Calculated properties

We ran PBEsol on r2SCAN geometries on Sc on Si's site in ZrSi2 (Cmcm) (the lowest of the inequivalent sites) (remark: not checked against measurements) and found that its solution energy (against bulk Sc and bulk Si) is 0.89 eV.

When interstitial Ga near the interface of amorphous SiO2 on amorphous InGaZnO4 (model 2) (2.3 Å into the amorphous SiO2 from interface 2, bonded to 4 O at charge +3, bonded to 1 O at charge +1) is calculated with TASK (remark: one site in one model; a metastable level in HSE06; its depth differs with its charge; the same calculation in HSE06 missed its lab check), the transition level above valence band of amorphous InGaZnO4 (+2/+1) is 1.28 eV.

We ran DFT (r2SCAN) on a Ga atom (bonded to 4 O; 2.99 Å from the defect) at an O vacancy holding one H (charge +1; as H on metal; the missing O was bonded to 1 In and 2 Ga; nearest metals Ga at 2.0 Å, In at 2.1 Å, Ga at 3.0 Å, Ga at 3.1 Å and Ga at 3.6 Å) in amorphous InGaO_x (In/Ga = 1/5) (remark: not checked against measurements; a learned potential made the glass; without the cell's charged background, about 0.2 eV higher per unit of positive charge; with the core hole its sign may differ) and found that its initial-state Ga 1s binding-energy shift (relative to its element's mean in the defect-free film) is 0.48 eV and its initial-state Ga 1s binding-energy shift (relative to the same atom without the defect) is -0.03 eV.

When Mg interstitial in a-Ti38B25N37 (largest interstitial voids as initial sites, relaxed, arithmetic mean over sites) is calculated with DFT (r2SCAN) (remark: a learned potential made the glass), the Bader charge of Mg (at the easiest hop's saddle) is 1.66 e, the Bader volume of Mg (at the easiest hop's saddle) is 5.1 Å³, the magnetic moment of Mg (at the easiest hop's saddle) is 0 μB and the distance from Mg to its nearest atom (at the easiest hop's saddle) is 2.03 Å.

We ran r2SCAN+rVV10 on rev-vdW-DF2 geometries on an ordered monolayer of the carboxylic acid C12H24O2 (R-COOH → RCOO* + ½ H2, R = undecyl) on bare Ta(110) (5.21 molecules per nm², 2 per cell) (remark: this kind of calculation missed its lab check; such changes were mostly too negative; a carboxylate has bent over, and binds through its carbon too) and found that its change in work function on coating is -1.43 eV.

When 2H-CdSe (P6₃mc) with In substituting for 1.39% of the Cd, 2.4×10²⁰ cm⁻³ (periodic doping, neutral charge state, lattice vectors held at pristine r2SCAN+rVV10 values, SOC off) is calculated with LAK on r2SCAN geometries (remark: the same calculation in HSE06 missed its lab check), the calculated change in the band gap (undoped host with as many electrons in jellium) is -0.001 eV, the rise of the absorption edge (undoped host with as many electrons in jellium) is 0.828 eV, the optical effective mass (undoped host with as many electrons in jellium) is 0.269 m_e and the unscreened plasma energy (undoped host with as many electrons in jellium) is 1.12 eV.

We ran LAK on r2SCAN geometries on GaAs:Hg (F-43m, N_Hg = 6.9×10²⁰ cm⁻³, 3.12% of Ga sites) (periodically repeated neutral dopants, lattice constants fixed at the undoped r2SCAN values, no SOC) (remark: not checked against measurements) and found that its calculated band gap of the undoped host is 1.414 eV.

We ran DFT (r2SCAN) on perfect 60° dislocation with an interstitial W at its core, in Si (Fd-3m, no. 227) (Burgers vector 1/2⟨110⟩, line along ⟨110⟩, glide plane (111), core structure: glide set, with a 5/7 ring and its core atoms paired along the line, one defect per 15.4 Å of line) and found that its distance from W to its nearest atom (in the bulk, charge 0) is 2.44 Å, its Löwdin charge of W (in the bulk, charge 0) is 0.04 e and its relaxation volume (in the bulk, charge 0) is 2.5 Å³.

When the reaction O-H* + SiCl4 + MeNH2 → O-SiCl3* + MeNH2·HCl (first ligand exchange) on α-cristobalite SiO2(101) with a single-silanol surface concentration of 4.9 × 10¹⁴ cm⁻² (cell area 1.63 nm²) is calculated with HSE06-D3(BJ)//r2SCAN+rVV10 (remark: not checked against measurements), the co-adsorption energy of both molecules before reaction (negative if bound) is -1.39 eV, the reaction energy (from the separated reactants to the separated products) is -1.00 eV, the reaction energy (from the separated reactants to the separated products, at the best site found) is -1.18 eV, the reaction energy (from the separated reactants to the adsorbed products, before desorption) is -2.57 eV and the desorption energy of the gaseous product is 1.57 eV.

We ran r2SCAN on HSE06 geometries on the C_Al-Hf_Al complex in corundum (Al2O3) (charge state +1, total spin 1/2, approximate point group C3) (remark: this charge is never the stable one) and found that its net spin on all the Al atoms is 0.04 electrons, its net spin on all the C atoms is 0.69 electrons, its net spin on all the Hf atoms is 0.00 electrons and its net spin on all the O atoms is 0.27 electrons.

We ran binary-encounter-Bethe (BEB) theory on G0W0 levels//ωB97X-D3(BJ) on gaseous Al(NMe2)3 (name: tris(dimethylamido)aluminium) (remark: this method missed its lab check) and found that its peak total electron-impact ionization cross section is 29.3 Å².

When a substrate-free film of 7 cation layers cut parallel to (0001) from a wurtzite-type ZnO crystal (P63mc) (2×2 cell, with 2 × (OH⁻ added on the positive face and H⁺ added on the negative face), doped with 1 In for Zn and 1 N for O per 36 Å² cell, dopants in the outermost cation layer at the polarization's negative face) is calculated with LDA on r2SCAN+rVV10 geometries (remark: not checked against measurements; sensitive to the arrangement of H), the change on doping in the vacuum-level step (polarization's positive face minus polarization's negative face) is -0.35 eV.

We ran ωB97M-V/SMD//B3LYP-D4 with no outer waters and a literature proton hydration energy on the ionization equilibrium [Sn(C3H3O4)(H2O)3]⁺ ⇌ H⁺ + [Sn(C3H2O4)(H2O)2] + H2O in aqueous media (ligand, in any protonation state: malonate) (remark: this method missed its lab check; the method's mean absolute error on like measurements is 4.1 log units) and found that its pKa at 25 °C is -3.6 and its standard Gibbs energy of reaction at 25 °C is -20.4 kJ/mol.

We ran PBEsol on HSE06 geometries on an Ag_Si center in beta-N4Si3 (P6_3/m, no. 176) (charge +1, spin 2, about Cs symmetry, nucleus: N with 2 Si at 1.69 to 1.71 Å and 1 Ag at 2.02 Å, 3.35 Å from the atom with the most spin, mean of 2 alike) (remark: the ground state is unsure) and found that its isotropic ¹⁴N hyperfine coupling a is 3.85 MHz, its axial ¹⁴N hyperfine coupling b (A∥ = a + 2b) is 2.43 MHz, its quadrupole coupling eQVzz/h of ¹⁴N is 1.00 MHz and its net spin on the atom (in its Voronoi cell) is 0.432 electrons.

When a shorted capacitor of tetragonal (P4mm) PbZr0.5Ti0.5O3 (001) between O-ended RuO2(101) electrodes (11 cation planes thick, ending in (Zr,Ti)O2, ordered alloy, rutile RuO2 strained to fit the film, abrupt single-domain model, at the interface that the polarization points away from) is calculated with r2SCAN+rVV10 (remark: not checked against measurements; the electrode is strained by up to 5.5%; an electrode reconstructed; the film reconstructed here), the areal density of contacts from the film's Zr to the electrode's O is 3.1 per nm², the shortest length of contacts from the film's Zr to the electrode's O is 2.03 Å, the mean length of contacts from the film's Zr to the electrode's O is 2.16 Å, the areal density of contacts from the film's Ti to the electrode's Ru is 7.3 per nm², the shortest length of contacts from the film's Ti to the electrode's Ru is 3.06 Å and the mean length of contacts from the film's Ti to the electrode's Ru is 3.33 Å.

We ran DFT (r2SCAN) on a hydroxyl's O at interstitial H (charge +1) in low-density amorphous structure of InGaZnO4 at 4.75 grams per cubic centimetre (remark: such values missed their lab check; a learned potential made the glass; some sites aren't minima in HSE06; some sites include a lasting rearrangement of the glass) and found that its size of the quadrupole coupling C_Q of ¹⁷O (mean over the 4 sites where it's bonded to 1 In, 1 Ga and 1 Zn) is 5.81 MHz.

We ran hybrid DFT (HSE06) on the Mn_Ga-Sc_Ga complex in GaN (charge 0, spin 2, about Cs symmetry, nucleus: Ga with 4 N at 1.94 to 1.95 Å, 3.13 Å from the atom with the most spin, mean of 2 alike) (remark: the isotropic part lacks core polarization) and found that its isotropic ⁶⁹Ga hyperfine coupling a is 14.3 MHz and its axial ⁶⁹Ga hyperfine coupling b (A∥ = a + 2b) is 0.90 MHz.

When Li+P co-substituted AlN in the zinc blende structure (cation site fractions: Li 16.7%, P 16.7%) (zero pressure, one Al32Li8P8N48 SQS) is calculated with r2SCAN+rVV10 (remark: not checked against measurements), the lattice constant a is 4.328 Å.

We ran HSE06 on r2SCAN geometries on an O atom (bonded to 2 Ga and 1 Zn; 1.56 Å from the defect) at interstitial H (charge -1; as a hydroxyl; nearest metals Ga at 2.3 Å, Zn at 2.4 Å, Ga at 2.5 Å, Ga at 2.5 Å and Zn at 2.7 Å) in amorphous GaZnO_x (Ga/Zn = 2/1) (remark: such values missed their lab check; a learned potential made the glass; metals trap two of the electrons; includes a lasting rearrangement of the glass; the sign means little, as η is near 1) and found that its quadrupole coupling C_Q of ¹⁷O is -3.83 MHz.

We ran DFT (r2SCAN) on an O atom (bonded to 2 In and 1 Ga; to 2 In and 2 Ga without the defect; 2.51 Å from the defect) at an O vacancy with one H 3.5 Å away (charge -1; as H on metal; the missing O was bonded to 2 In and 1 Ga; the metals nearest to the vacant site are In at 1.7 Å, In at 1.8 Å, In at 2.1 Å, In at 3.0 Å and In at 3.6 Å) in amorphous multicomponent oxide with In, Ga and Zn cations in a mole ratio of 4:1:1 (remark: such values missed their lab check; a learned potential made the glass; it may ionize in a larger cell; metals trap two of the electrons, and in HSE06 such forms are almost never as stable as charge +1) and found that its quadrupole coupling C_Q of ¹⁷O is 4.54 MHz and its field-gradient asymmetry η is 0.15.

When SiGe:Be (F-43m, N_Be = 7.3×10²⁰ cm⁻³, 3.12% of Si sites) (ordered alloy phase, periodic dopants in the neutral charge state, undoped r2SCAN lattice vectors, spin-orbit effects omitted) is calculated with DFT (r2SCAN) (remark: not checked against measurements), the Fermi level below the valence band edge is 0.424 eV and the Fermi level below the conduction band edge is 1.116 eV.

We ran optB88-vdW//rev-vdW-DF2 on Al(CH3)3* on Cl-precovered Mo(110), 8.0 Cl nm⁻² (supercell area of 1.12 nm²) (remark: the same calculation in rev-vdW-DF2 missed its lab check on clean surfaces) and found that its adsorption energy (negative if bound) is -0.65 eV.

When H2 on Ru(10-15) precovered with 2.4 ethylbenzene molecules per nm² (1.69 nm² cell, PhEt: ethylbenzene) is calculated with RPBE//rev-vdW-DF2 (remark: the same calculation in rev-vdW-DF2 missed its lab check on clean surfaces; an adsorbed state may be short-lived; it may split as it lands), the adsorption energy (negative if bound) is 0.01 eV.

When an In atom (neighbours O at 2.07, 2.09, 2.17, 2.18 and 2.30 Å; nearest metal In at 3.14 Å; 5.12 Å from the defect) at an O vacancy with one H 3.3 Å away (charge 0; as H on metal; the missing O was bonded to 3 In; the metals nearest to the vacant site are In at 1.6 Å, In at 2.1 Å, In at 2.4 Å, In at 3.1 Å and In at 3.8 Å) in amorphous In2O3 is calculated with DFT (r2SCAN) (remark: not checked against measurements; a learned potential made the glass; this method's Ga and In couplings were 30 to 70% too small in two measured radicals; the isotropic part lacks core polarization; this form is never the stable one in HSE06), the isotropic ¹¹⁵In hyperfine coupling is 117 MHz, the principal ¹¹⁵In hyperfine value (smallest in size) is 114 MHz, the principal ¹¹⁵In hyperfine value (middle in size) is 115 MHz and the principal ¹¹⁵In hyperfine value (largest in size) is 123 MHz.